Ti₈C₄N₃ (C2/m, #12) / r2SCAN, for the best-conducting or the mean polarisation (remark: above a zero of ε1 at 1.82 eV that is too damped to count) / Epl of the lowest plasmon mode (best-conducting or average polarization): 12.30 eV
Hf₃MgN₄ (Pm3̄m, #221) / r2SCAN, from the optical spectrum / intraband plasma frequency: 6.70 eV
Mg2GaSbN4 (Pc), carriers: electrons / PBEsol, with HSE06's band energies / mobility of electrons along the most favourable axis, calculated with full matrix elements: 870 cm²/Vs / weighted electron mobility μ(m*_DOS/me)^(3/2): 90 cm²/Vs / momentum relaxation time τm of electrons: 110 fs / magnitude of the Seebeck coefficient at an electron concentration of 10¹⁸ cm⁻³ in that model: 270 μV/K / acoustic-mode share of the resistance to electron transport, to the nearest 5 percent: 30 % / conduction-band density-of-states mass from the HSE06 band structure: 0.23 m_e
SnCs₂P₂ (Ibam, #72) / HSEsol / static k value: 11